rutile GeO2 (P42/mnm) containing 2.2×10²¹ cm⁻³ substitutional W on Ge sites (6.25% site fraction), neutral dopants in periodic images, cell of undoped host at r2SCAN, D2h, no SOC / LAK on r²SCAN geometries (remark: not checked against measurements; another form is close in energy, and other methods may prefer it) / net magnetisation per impurity atom 2 Bohr magnetons / magnetisation projected onto the W atom 1.54 Bohr magnetons / magnetic moment on the ligands of W 0.05 Bohr magnetons
LiNbO3-type lithium metatantalate, iron substitutional on tantalum / DD-RSH-CAM (remark: a further charge may be stable; this method missed its lab check) / lowest charge state that is stable -3 e
attack of F⁻(aq) that cleaves the Y–O linkage in Y(OH)2(H2O)–OSi(OH)3 (a molecular model of yttrium silicate), alternative path (not the lowest found) with the incoming ligand adding to the metal first, 3 extra explicit waters, 1 M etchant / ωB97M-V/SMD//B3LYP-D4 (remark: this method missed its lab check; the vibrations don't confirm a saddle; the metal has fewer neighbors than in many solids, so may react far more easily than its film; the metal may hold too few waters; ωB97M-V's barriers on metals are below measured ones; forms with a further bridge, which can be much lower, were left out) / largest free energy barrier at 25 °C measured from the reactants or any preceding minimum 37.2 kJ mol⁻¹
amorphous InGaZnO_x (In/Ga/Zn molar ratio 1/3/6), O atom (bonded to 1 In, 2 Ga and 1 Zn; 3.01 Å from the defect) at an O vacancy holding one H (charge +1; as H on metal; the missing O was bonded to 2 Ga and 2 Zn; nearest metals Zn at 1.8 Å, Ga at 1.9 Å, Ga at 2.4 Å, Zn at 2.4 Å and Ga at 3.5 Å) / HSE06 on r²SCAN geometries (remark: such values missed their lab check; a learned potential made the glass) / NQCC C_Q for ¹⁷O -1.70 MHz
amorphous In-Ga-Zn oxide (In:Ga:Zn = 2:1:1), Ga atom (neighbours O at 1.79, 1.82 and 1.84 Å; H at 1.73 Å; nearest metal Zn at 3.15 Å; 1.73 Å from the defect) at an O vacancy holding one H (charge 0; as H on metal; the missing O was bonded to 2 In and 1 Ga; nearest metals In at 1.7 Å, Ga at 2.0 Å, In at 2.2 Å, Zn at 3.8 Å and In at 3.9 Å) / HSE06 on r²SCAN geometries (remark: a learned potential made the glass; it may ionize in a larger cell; this form is never the stable one in HSE06) / spin-up minus spin-down s-electron count in the atomic PAW sphere 0.009 electrons / l = 1 projected spin population in the atom's PAW augmentation sphere 0.027 electrons / d-orbital spin population in the atom's PAW sphere 0.006 electrons
wurtzite GaN with Li on 4.17% of the cation sites and Ta on 4.17% of the cation sites, stress-free, one quasi-random Ga44Li2Ta2N48 cell / DFT-PBEsol (remark: the same calculation in HSE06 missed its lab check) / calculated energy gap (counting any defect levels) 1.7 eV
RhAl (space group Pm-3m), Ca migration by the vacancy mechanism, on Rh's site, paired with a vacancy of Rh / optB86b-vdW on r²SCAN geometries (remark: not checked against measurements; may not be converged with the cell's size) / binding energy of the solute–vacancy pair (positive values mean binding) 0.25 eV
step MoCl4* + SiI3* → MoCl3* + SiClI3* on the Si-terminated (10-11) facet of hexagonal MoSi2 / harmonic transition-state theory on optB88-vdW//rev-vdW-DF2 (remark: the same calculation in rev-vdW-DF2 missed its lab check on barriers; the surface itself rearranges; an adsorbate has partly split; a lower path, on which other bonds change too, may exist) / log10 k_fwd (s⁻¹ per site, unit coverages) at 200 °C -2.6 / log10 k_fwd (s⁻¹ per site, unit coverages) at 300 °C 0.1 / log10 k_fwd (s⁻¹ per site, unit coverages) at 400 °C 2.0
hydrogen interstitial (H_i) in a-In-Ga-Zn-O with In:Ga:Zn = 1:2:1, averaged over samples / HISS + transition-state theory with r²SCAN prefactors (remark: a learned potential made the glass; the activation energy is too high, to judge by measurements) / base-10 logarithm of the defect diffusivity in cm²/s at 100 °C in the +1 charge state -18.3 / base-10 logarithm of the defect diffusivity in cm²/s at 200 °C in the +1 charge state -14.8 / base-10 logarithm of the defect diffusivity in cm²/s at 300 °C in the +1 charge state -12.5 / base-10 logarithm of the defect diffusivity in cm²/s at 400 °C in the +1 charge state -10.9
h-BN (space group P63/mmc), Si on B's site next to Si on B's site, at the measured lattice, charge 0, atom: Si with 4 N at 1.64 to 1.95 Å, part of the defect / HSE06 ΔSCF on r²SCAN geometries (remark: such values missed their lab check; the frozen core may make Si's shifts 10 to 20% too large) / Si 2p XPS chemical shift vs. Si on the B site (q = +1) -0.78 eV
single Al atom adsorbed at a close-packed step of V(110) / transition-state theory on RPBE with PBEsol's prefactor (remark: the same calculation in r2SCAN+rVV10 missed its lab check on barriers; the prefactor is assumed, and may be tenfold off; only a scale, as the barrier is under 3 kT) / exchange rate per path for step descent at 400 °C 1.8e+11 s⁻¹
gold dialuminide (AuAl2) (space group #225), tantalum substitutional on aluminum, rich limits from the elemental reference phases or the onset of spontaneous vacancy formation, neglecting secondary compound phases / DFT-r2SCAN (remark: not checked against measurements) / solution energy of Ta under Au-rich conditions, relative to bulk Ta 1.18 eV / solution energy of Ta under Al-rich conditions, relative to bulk Ta 1.91 eV
A-type lanthanum(III) oxide, fluorine substitutional on oxygen paired with a strontium substitutional on lanthanum, charge 0, on the O site with 6 La at 2.73 Å, atom: F with 5 La at 2.78 to 2.83 Å, 1 Sr at 2.80 Å and 6 O at 3.06 to 3.15 Å, part of the defect / HSE06 ΔSCF on r²SCAN geometries (remark: such values missed their lab check, which had only other elements) / F 1s XPS chemical shift vs. F on the O site (q = +1) -0.17 eV
clean GaP(110) surface, recoil ejection of P from the surface, T = 0 K, cell area A = 1.25 nm², E_recoil = 11.29 eV, outward and ⊥ surface, P bound to 4 substrate Ga atoms, height −2.13 Å relative to the topmost atom, single trajectory / r²SCAN molecular dynamics / attractive force drawing P back to the surface after 6.54 fs 4.22 eV/Å / attractive force drawing P back to the surface after 13.72 fs 4.68 eV/Å / attractive force drawing P back to the surface after 21.58 fs 3.15 eV/Å / attractive force drawing P back to the surface after 30 fs 2.08 eV/Å / attractive force drawing P back to the surface after 41.14 fs 1.79 eV/Å / attractive force drawing P back to the surface after 52.16 fs 0.28 eV/Å
hydroxylated α-cristobalite SiO2(101) (single silanols, 4.9 OH/nm²), O atom (in C4H12NO3Si; bonded to O and Si; accepting an H bond from O) of the adsorbed product of the step O-SiH2(NEt2)* + O3 → O-SiH(NEt2)(OOOH)* (earlier: SiH2(NEt2)2 binds at O-H and loses NEt2 as HNEt2), areal coverage of 0.61 per square nanometer / r²SCAN ΔSCF on r²SCAN+rVV10 geometries (remark: its lab check passed, but had no case like this; the product may have lower forms; less sure, as electrons probably drifted into a level that the hole pulls down) / O 1s core ionization energy (relative to the vacuum level of the surface with no adsorbate, calibrated using one experimental peak) 538.75 eV / O 1s core-level shift with respect to the substrate line 0.78 eV / final-state term of ΔEB(O 1s) relative to the substrate peak -0.79 eV
amorphous In-Zn oxide (In:Zn = 1:5), O atom (bonded to 4 Zn; 3.19 Å from the defect) at an O vacancy with one H 2.2 Å away (charge -1; as H on metal; the missing O was bonded to 4 Zn; the metals nearest to the vacant site are Zn at 1.6 Å, Zn at 1.6 Å, Zn at 1.9 Å, Zn at 2.3 Å and Zn at 3.4 Å) / DFT-r2SCAN (remark: not checked against measurements; a learned potential made the glass; it may ionize in a larger cell; metals trap two of the electrons, and in HSE06 such forms are almost never as stable as charge +1; without the cell's charged background, about 0.2 eV higher per unit of positive charge; with the core hole its sign may differ) / initial-state O 1s core-level binding energy shift relative to the O average in the defect-free film 0.38 eV / O 1s binding energy shift in the initial-state approximation, relative to the same atom without the defect 0.19 eV
Si(100)-(2×1) with 0.5 ML NH2 and 0.5 ML H (one of each on every dimer, NH2 all on one side of the row), band of the rock of CH3 bonded to Si (mixed with the antisymmetric Si-C stretch of CH3 bonded to Si; the 2nd highest in wavenumber of 3 such; 2 modes per cell) at the reacting site after the step N-H* + SiMe3(NMe2) → N-SiMe3* + HNMe2, in-plane cell area of 1.2 nm² / r²SCAN+rVV10 (remark: the product may have lower forms) / intensity-weighted harmonic frequency ΣI_iω_i/ΣI_i 758 cm^-1 / harmonic frequency of the deuterated isotopologue (D replacing H) 622 cm^-1
rutile TiO2 (space group P42/mnm), Ru on Ti's site, net spin 1 μB at charge -1 and 0 μB at charge -2 / DFT-HSE06 (remark: depends on the cell's size; the host also self-traps holes; such values missed their lab check) / FWHM at 0 K of the luminescence from hole capture by a centre of charge -2 0.44 eV
bare β-Si3N4(10-10), recoil ejection of Si from the surface, kick along the outward normal to the Si atom, which has 3 Si-N bonds to the surface and lies 0.08 Å below the highest atom, 1.32 nm² cell at 0 K / RPBE on r²SCAN geometries (remark: not checked against measurements) / rigid dissociation energy for loss of neutral Si (no atoms relaxed) 12.27 eV
wurtzite zinc monoxide, antimony substitutional on zinc, N↑ − N↓ equivalent to 0 μB at q = +3 and 1 μB at q = +2, higher-lying local minimum at q = +2 / DFT-r2SCAN (remark: one charge is never the lowest (negative U); this method missed its lab check) / (+3/+2) level relative to the valence band maximum 0.78 eV / (+3/+2) level's depth below the conduction band minimum 0.48 eV
amorphous In-Ga-Zn oxide (In:Ga:Zn = 2:1:3), Zn atom (bonded to 5 O at 1.92 to 2.50 Å), defect-free, quenched sample 5 / HSE06 on r²SCAN geometries (remark: such values missed their lab check; a learned potential made the glass) / electric quadrupole interaction constant C_Q(⁶⁷Zn) 12.2 MHz
silver at the (0001)/(0001) ruthenium–titanium coincidence interface, solute on the most compressed Ru site, 1 solute per 1.01 nm², 16:13 surface-cell match, 13.9° rotation, Ti strained 2.2% and 2.2% / DFT-r2SCAN (remark: not checked against measurements; an idealized interface, with no sites tried inside the Ti; a lower structure may exist) / energy of the segregated solute minus that of the solute on a substitutional site in bulk Ru -0.20 eV
bond scission of adsorbed CHCHCCH(O)CH2CH2CCH that gives CHCHCCH(O)CH2CH2CC* and H* on rhodium (100) / optB88-vdW//rev-vdW-DF2 (remark: not checked against measurements) / reaction energy at infinite separation of the adsorbed species 0.04 eV
wurtzite gallium mononitride (space group #186), indium substitutional on gallium paired with a zinc substitutional on gallium, charge 0, spin 1/2, about Cs symmetry, nucleus: Zn with 4 N at 1.98 to 2.13 Å, part of the defect, 2.13 Å from the atom with the most spin / DFT-HSE06 (remark: the isotropic part lacks core polarization) / smallest-magnitude principal value of the ⁶⁷Zn hyperfine tensor -39.1 MHz / ⁶⁷Zn HFC tensor eigenvalue of intermediate magnitude -58.8 MHz / zinc-67 hyperfine interaction along the principal axis of strongest coupling -65.8 MHz
the reaction (CH3)3CNH2* → CH3C(CH2)(CH3)NH2* + H* on Mo(110) precovered with 1.7 C6H6 per nm², 1.75 nm² cell / r²SCAN+rVV10//rev-vdW-DF2 (remark: the same calculation in rev-vdW-DF2 missed its lab check on clean surfaces' barriers; the clean surface's cell may differ in width) / difference in gas-referenced transition-state energy between the covered and clean surfaces (covered − clean) 0.18 eV
initially bare CoSi2(111), ending in a Si-Co-Si trilayer, after adsorbing 8.2 S per nm², 1.10 nm² cell / r²SCAN+rVV10 (remark: a rebuilt layer, which a real surface needn't reach) / pre-modification mean Bader charge of surface Co that becomes bonded to 1 added S -1.02 e / avg. Bader partial charge, surface Co carrying 1 added S, after modification -0.65 e / mean Co–Si back-bond length before modification, for back bonds that stay intact, surface Co bonded to 1 of the added S 2.291 Å / mean Co–Si back-bond length after modification, intact back bonds of surface Co bonded to 1 added S 2.314 Å
reaction Ni(Me-amd)* → Ni* + Me-amd* on Ni/Si-terminated NiSi(010) (axes b < a < c), Me-amd: N,N'-dimethylacetamidinate / harmonic transition-state theory on RPBE//rev-vdW-DF2 (remark: the barrier may be too low, as DFT didn't follow the whole path) / decadic logarithm of the forward rate coefficient in s⁻¹ at 200 °C 9.2 / decadic logarithm of the forward rate coefficient in s⁻¹ at 300 °C 9.9 / decadic logarithm of the forward rate coefficient in s⁻¹ at 400 °C 10.4 / lg(k_rev/s⁻¹) at 300 °C, site-normalised, unit coverages 7.1
O_i near the Al2O3/Al0.25Ga0.75N(0001) interface, 4.8 Å into the Al0.25Ga0.75N from interface 1, the Ga face, (0001), of Al0.25Ga0.75N against Al2O3, bonded to 2 Al + 2 Ga at charge +2, bonded to 3 Al at charge -2 / DFT-HSE06 (remark: one site in one model; a metastable level; includes a wider rearrangement of the stack; the defect moves or rebonds away from this site; this method missed its lab check) / thermodynamic transition level ε(+1/0) relative to the valence band maximum of amorphous Al2O3 1.17 eV / EC − Et (+1/0, a-Al2O3) 4.26 eV / energy of the 0/-1 transition level relative to the valence-band edge of Al0.25Ga0.75N 3.67 eV / Ec − E(0/-1), Al0.25Ga0.75N 0.04 eV / thermodynamic transition level ε(0/-1) relative to the valence band maximum of amorphous Al2O3 3.88 eV / EC − Et (0/-1, a-Al2O3) 1.56 eV
Au_Ti substitutional defect in amorphous Ru50Ti50, site average / RPBE on r²SCAN geometries (remark: the same calculation in r2SCAN missed its lab check; a learned potential made the glass; only 1 site gave a value; sites were chosen for an easy hop of the host's atom) / activation energy offset from titanium self-diffusion by vacancy hopping (migration energy difference minus vacancy binding energy) -0.28 eV
Ge-alloyed polar Pca2₁ Hf0.75Zr0.25O2 with Ge on 3.12% of cation sites, zero stress, single Hf23Zr8GeO64 SQS cell, homogeneous polarization switching with polar and spacer layers interchanged / HSE06 on r²SCAN+rVV10 geometries (remark: not checked against measurements; may be too low, as this method's own top may lie elsewhere; another path to the same state is lower) / polarization reversal barrier 29.8 meV per formula unit
Al (space group Fm-3m), randomly placed As atoms on Al sites, 2.9 per 100 lattice sites / DFT-PBEsol / root mean square deviation (RMSD) of atomic positions from the lattice sites 0.03 Å / largest principal lattice strain in any cell vs. the perfect crystal at the same volume (±2 points) 0.9 %
adsorbed Ta atom on the Si-terminated (10-12) surface of TaSi2 carrying 15.7 preadsorbed Si per nm², in-plane cell area 1.53 nm² / r²SCAN+rVV10//rev-vdW-DF2 (remark: the same calculation in rev-vdW-DF2 missed its lab check on clean surfaces; the surface itself rearranges; the layer rearranges into a lower form than its reference; an adsorbed state may be short-lived; the layer is metastable) / formation energy relative to the Ta bulk phase -0.06 eV / change in adsorbate binding energy from the clean surface (positive = weakened, negative = strengthened) -0.92 eV